According to r2SCAN+D4, BS (P-3m1) has a cell volume per atom of 13.9 A^3/atom. According to r2SCAN, Fe3Cu4 (R3) has a total magnetic moment per atom of 1.24 μB/atom. At the PBEsol level, WMo8 (I4/mmm, tetragonal) shows a bulk modulus B of 285 GPa. According to WC, Sr2Zn3Al5 (P-4m2) (remark: doubtful) has a D(E) averaged from about 0.2 eV below to about 0.2 eV above EF of 0.352 states/eV per atom. At the PBEsol level, YSn3 (Pm-3m) (on the lattice of USn3) shows a bulk modulus B of 87 GPa. According to PET-OMat-S (machine-learned potential), Li8Cu (I4/mmm, tetragonal) has a cell volume per atom of 17.5 A^3/atom. According to SevenNet-l3i5 (machine-learned potential), Nb2Si3C5 (I-4m2, tetragonal) (-1.2% biaxial strain in the (001) plane) has a cell volume per atom of 11.9 A^3/atom. According to AM05, ordered TiSi0.5Ge1.5 (C2, monoclinic) has a D(E) averaged from about 0.2 eV below to about 0.2 eV above EF of 0.368 states/eV per atom.